Computed values

tetragonal Cd3Pt4Ga (I4/mmm) / DFT-PBEsol / B_0 176 GPa
hexagonal MnGa2Al6 (P-62m) / DFT-PBEsol / B_0 92 GPa
Cd6SnO8 (Fm-3m) / PET-OMAD-S (machine-learned potential) / B_0 123 GPa
orthorhombic Cs2Au2TiS4 (C222) / DFT-PBEsol / B_0 33 GPa
triclinic NTe2O (P-1) / rVV10 / B_0 31 GPa
trigonal TiMoSeTe3 (P3m1) / rVV10 / B_0 37 GPa
orthorhombic Y2PdGe (Amm2) / MACE-MPA-0 (machine-learned potential) / B_0 76 GPa
monoclinic ScBr2Cl (C2/m) / rVV10 / B_0 16 GPa
trigonal AlPSiS (P3m1) / PET-MAD-S 1.6+D3(BJ) (machine-learned potential) / B_0 37 GPa
hexagonal RbCsSc2S4 (P-6m2) / DFT-PBEsol / B_0 51 GPa
tetragonal Pd2PtAl (P4/mmm) / PET-OMat-S (machine-learned potential) / B_0 177 GPa
BaOs2O6 (P-31m) / SevenNet-l3i5 (machine-learned potential) / B_0 83 GPa
orthorhombic PtSbTe (Pmn21) / PET-OMat-S (machine-learned potential) / B_0 90 GPa
LaAgMgGa4 (P4/mmm) / HSE12s / B_0 61 GPa
tetragonal Ba2Ca2As2O (I4/mmm) / SevenNet-0 (machine-learned potential) / B_0 40 GPa
tetragonal Zn2SeTe (I-42d) / DFT (LDA) / B_0 63 GPa